Simulation summary

crystal & symmetry & case & theory & remark & result & measured \\
\hline
VMn3Se6 & R-3 & +0.8% biaxial strain in the (0001) plane & r²SCAN & - & mean atomic volume 21.1 A^3/atom & - \\
AuCrTe2 & Cm & - & MACE-MPA-0 (machine-learned potential) & not the ground state & mean atomic volume 26.5 A^3/atom & - \\
HfTaS2Te2 & P3m1 & - & rVV10 & without LO-TO splitting & highest Γ-point phonon frequency 295 cm-1 & - \\
NiTe2 & R-3m & - & HSE06 & doubtful: it includes the strain energy of another functional's geometry & heat of formation -0.25 eV/atom & NiTe2 (P-3m1): formation enthalpy = -21 kcal/mol (298 K) \\